First-principles data

Crystal	Symmetry	Functional	Shear modulus [GPa]	Young's modulus [GPa]	Poisson ratio	Density [g/cm³]	Hydrostatic bulk modulus [GPa]	Universal anisotropy index	experiment
LiCrS2	P-3m1	r²SCAN	44.9	110	0.22	3.24	64.7	0.52	density 3.26 g/cm³ (ordered NiAs type, X-ray density, X-ray diffraction)
Sr4Pt2Cu	R-3m	r²SCAN	17.0	44.6	0.31	6.70	40.2	0.61	-
PtRh$_{3}$La$_{2}$Ge$_{4}$	P$\bar{4}$m2	r²SCAN	40.4	111	0.37	9.49	140	1.5	-
In$_{2}$RhHf$_{6}$	P$\bar{6}$2m	r²SCAN	55.7	145	0.30	12.2	121	0.39	-
KNaTeO3·3H2O	P31c	r²SCAN	17.0	42.6	0.25	2.97	28.6	0.17	-
AmNa$_{3}$F$_{8}$	I4/mmm	r²SCAN	24.1	62.3	0.29	4.97	50.4	0.86	-
Ir$_{2}$RhLaB	P4/mmm	r²SCAN	74.9	200	0.33	13.5	199	0.62	-
WV$_{3}$	Fm$\bar{3}$m	r²SCAN	57.3	156	0.36	9.98	189	0.49	-
CaTi(PO4)2	P-3m1	r²SCAN	52.8	134	0.27	3.14	89.1	1.0	-
ZnAgPS$_{4}$	I$\bar{4}$	r²SCAN	16.4	43.5	0.32	3.54	40.4	0.80	ZnAgPS4 (orthorhombic, Pna21): density 3.829 g/cm³ (calculated from X-ray cell)
ordered Ta$_{0.5}$Nb$_{2.5}$Sn	P$\bar{4}$m2	r²SCAN	44.0	122	0.38	9.84	175	1.2	-
AuIn4	Ccce	r²SCAN	12.1	33.6	0.39	8.77	51.6	0.08	-
ZnInMoO4	Imma	r2SCAN+U	58.0	155	0.34	6.52	160	0.12	-
CuPdMgY	F$\bar{4}$3m	r²SCAN	19.4	53.9	0.39	6.31	84.8	0.18	-
FeCoBiO$_{5}$	Pbam	r2SCAN+U	70.5	185	0.31	7.52	158	0.39	-
WNbZr	Imma	r²SCAN	58.8	159	0.35	10.6	180	0.10	-